Simulation summary

Task: estimate the PBE0-D3(BJ)//ωB97X-D3(BJ) result for the gas-phase dissociation TiCpH → TiCp + H (remark: not checked against measurements; a ground state's spin is unsure).
Answer: BDE at 0 K 3.03 eV

Q: What does CCSD(T)//ωB97X-D3(BJ) give for O atom loss from gaseous NiOI to form NiI (remark: not checked against measurements)?
A: The BDE at 0 K is 3.27 eV.

Task: estimate the r2SCAN-D4//ωB97X-D3(BJ) result for the gas-phase dissociation Te(vinyl) → Te + C2H3 (remark: not checked against measurements).
Answer: BDE at 0 K 2.57 eV

Task: estimate the CCSD(T)//ωB97X-D3(BJ) result for O atom loss from gaseous AlOI to form AlI (remark: not checked against measurements).
Answer: BDE at 0 K 4.45 eV

Q: What does PBE0-D3(BJ)//ωB97X-D3(BJ) give for the gas-phase dissociation IrCp(CO)(NMe3) → Ir(CO)(NMe3) + Cp (remark: not checked against measurements)?
A: The BDE at 0 K is 2.99 eV.

Task: estimate the CCSD(T)//ωB97X-D3(BJ) result for H atom loss from gaseous CHBrI2 to form CBrI2 (remark: not checked against measurements).
Answer: BDE at 0 K 3.89 eV

Task: estimate the r2SCAN-D4//ωB97X-D3(BJ) result for H atom loss from gaseous ScHCl2 to form ScCl2 (remark: not checked against measurements).
Answer: BDE at 0 K 2.98 eV

Q: What does r2SCAN-D4//ωB97X-D3(BJ) give for the gas-phase dissociation HfCp(OH)3 → HfCp(OH)2 + OH (remark: not checked against measurements)?
A: The BDE at 0 K is 5.24 eV.

Q: What does r2SCAN-D4//ωB97X-D3(BJ) give for the gas-phase dissociation SiF4(NHMe2) → SiF3(NHMe2) + F (remark: not checked against measurements)?
A: The BDE at 0 K is 6.64 eV.

Q: What does B2GP-PLYP-D3(BJ)//ωB97X-D3(BJ) give for the gas-phase dissociation SnMe3Cl → SnMe3 + Cl (remark: not checked against measurements)?
A: The BDE at 0 K is 4.24 eV.

Q: What does PBE0-D3(BJ)//ωB97X-D3(BJ) give for the gas-phase dissociation Ru(CO)2(CNMe) → Ru(CO)(CNMe) + CO (CNMe: methyl isocyanide) (remark: not checked against measurements; a ground state's spin is unsure)?
A: The BDE at 0 K is 1.97 eV.

Q: What does CCSD(T)//ωB97X-D3(BJ) give for the gas-phase dissociation Cr(OH) → Cr + OH (remark: not checked against measurements)?
A: The BDE at 0 K is 3.76 eV.

Task: estimate the CCSD(T)//ωB97X-D3(BJ) result for the reaction Si(OH)2(g) → Si(OH)(g) + OH(g) (remark: not checked against measurements).
Answer: BDE at 0 K 5.37 eV

Q: What does r2SCAN-D4//ωB97X-D3(BJ) give for the gas-phase dissociation CoCl2(NH3) → CoCl2 + NH3 (remark: not checked against measurements)?
A: The BDE at 0 K is 1.09 eV.

Task: estimate the CCSD(T)//ωB97X-D3(BJ) result for the reaction FeH2(CO)2(g) → FeH2(CO)(g) + CO(g) (remark: not checked against measurements; a large triples correction; a ground state's spin is unsure).
Answer: BDE at 0 K 1.42 eV

Task: estimate the PBE0-D3(BJ)//ωB97X-D3(BJ) result for H atom loss from gaseous SiHClI2 to form SiClI2 (remark: not checked against measurements).
Answer: BDE at 0 K 3.43 eV

Task: estimate the B2GP-PLYP-D3(BJ)//ωB97X-D3(BJ) result for the reaction Mo(C6H6)(CO)(g) → Mo(CO)(g) + C6H6(g) (remark: not checked against measurements).
Answer: BDE at 0 K 3.26 eV

Task: estimate the PBE0-D3(BJ)//ωB97X-D3(BJ) result for the gas-phase dissociation LaCl2(OiPr) → LaCl2 + OiPr (remark: not checked against measurements).
Answer: BDE at 0 K 4.86 eV

Task: estimate the ωB97M-V//ωB97X-D3(BJ) result for the gas-phase dissociation Hguan → (CH3)2CHNHC(N(CH3)2)NC(CH3)2 + H (parent molecule: N,N'-diisopropyl-N'',N''-dimethylguanidine) (remark: not checked against measurements).
Answer: BDE at 0 K 3.76 eV

Task: estimate the ωB97M-V//ωB97X-D3(BJ) result for the gas-phase dissociation W(NtBu)2(NMe2)2 → W(NtBu)2(NMe2) + NMe2 (remark: not checked against measurements).
Answer: BDE at 0 K 3.62 eV

Q: What does PBE0-D3(BJ)//ωB97X-D3(BJ) give for the gas-phase dissociation AsF3 → AsF2 + F (remark: not checked against measurements)?
A: The BDE at 0 K is 4.83 eV.

Task: estimate the r2SCAN-D4//ωB97X-D3(BJ) result for the gas-phase dissociation AlMe2(StBu) → AlMe2 + StBu (remark: not checked against measurements).
Answer: BDE at 0 K 3.82 eV

Q: What does CCSD(T)//ωB97X-D3(BJ) give for I atom loss from gaseous CF2ICF2I to form CF2ICF2 (parent molecule: tetrafluoro-1,2-diiodoethane) (remark: not checked against measurements)?
A: The BDE at 0 K is 2.15 eV.

Task: estimate the r2SCAN-D4//ωB97X-D3(BJ) result for O atom loss from gaseous WOBr to form WBr (remark: not checked against measurements).
Answer: BDE at 0 K 7.64 eV